{"compound": "rhombohedral B6Sb", "space_group": "R-3m, No. 166", "method": "RPBE+D3", "average electron effective mass [m_e]": 0.22}
{"compound": "monoclinic Sc4AlN5", "space_group": "C2/m, No. 12", "method": "DFT-PBE", "theoretical band gap [eV]": 0.18}
{"compound": "rhombohedral In2AlN3", "space_group": "R3, No. 146", "method": "DFT-PBE", "remark": "without LO-TO splitting", "maximum zone-center phonon frequency (no LO-TO splitting) [cm^-1]": 655}
{"compound": "trigonal In3Ga2AlP6", "space_group": "P3m1, No. 156", "method": "PET-OMat-S (machine-learned potential)", "remark": "without LO-TO splitting", "maximum zone-center phonon frequency (no LO-TO splitting) [cm^-1]": 426}
{"compound": "TaSe2 (tantalum diselenide)", "system": "two-dimensional structure, +2% biaxial strain in its plane", "method": "DFT-PBE", "remark": "without LO-TO splitting", "maximum zone-center phonon frequency (no LO-TO splitting) [cm^-1]": 241}
{"compound": "cubic BaSrZr2O6", "space_group": "Fm-3m, No. 225", "system": "-0.8% biaxial strain in the (111) plane", "method": "HSE06@PBE", "theoretical E_g (direct) [eV]": 5.111}
{"compound": "tetragonal TiMo2", "space_group": "I4/mmm, No. 139", "method": "DFT-r2SCAN", "density of states within about 0.2 eV of the Fermi energy [states/eV per atom]": 0.769, "average v_F [10⁵ m/s]": 4.922}
{"compound": "tetragonal InGa2P3", "space_group": "I-4m2, No. 119", "system": "+6.75% shear strain between [100] and [001]", "method": "DFT-PBEsol", "average nearest-neighbor distance [Å]": 2.372, "shortest center-to-vertex distance in the Ga coordination polyhedron [Å]": 2.339, "longest Ga–X distance (X = first-shell neighbor) [Å]": 2.409}
{"compound": "rhombohedral In2Al3N5", "space_group": "R-3m, No. 166", "system": "+1.2% biaxial strain in the (0001) plane", "method": "DFT-PBE", "atomic volume [Å^3/atom]": 10.5}
{"compound": "trigonal Ga2AlPSb2", "space_group": "P3m1, No. 156", "method": "PET-MAD-S 1.6 (machine-learned potential)", "arithmetic mean of the Voigt and Reuss shear moduli [GPa]": 32.39, "modulus of elasticity (Hill average) [GPa]": 81.40, "C11 [GPa]": 100.1, "C12 [GPa]": 32.83, "C13 [GPa]": 28.91, "C33 [GPa]": 121.0}
{"compound": "Ta3AlC2", "space_group": "P63/mmc", "system": "+2.4% biaxial strain in the (10-10) plane, other dimensions held", "method": "PET-OMat-S (machine-learned potential)", "strain energy [meV per atom]": 23.44, "average in-plane normal stress (+ tensile, − compressive) [GPa]": 10.87}
{"compound": "MoSeTe", "system": "sheet, +1.5% biaxial strain in its plane", "method": "DFT (LDA)", "remark": "doubtful", "electron affinity (EA) [eV]": 5.08}
{"compound": "La2AuO4", "space_group": "I4/mmm", "method": "DFT-PBEsol", "lattice parameter a [Å]": 4.141, "lattice parameter c [Å]": 12.26, "crystallographic density D_x [g/cm3]": 8.508, "average nearest-neighbor distance [Å]": 2.255}
{"compound": "hexagonal LuCuSn", "space_group": "P6_3mc, No. 186", "system": "-1.6% biaxial strain in the (10-10) plane", "method": "vdW-DF-C09", "atomic volume [Å^3/atom]": 19.5}
{"compound": "TiTaCV", "space_group": "R3m", "method": "MACE-MPA-0 (machine-learned potential)", "C11 [GPa]": 313.9, "C12 [GPa]": 139.9, "C13 [GPa]": 106.8, "C33 [GPa]": 282.9, "C44 [GPa]": -11.79}
{"compound": "CdZnSeTe", "space_group": "P3m1", "method": "HSE03", "theoretical E_g (direct) [eV]": 0.652}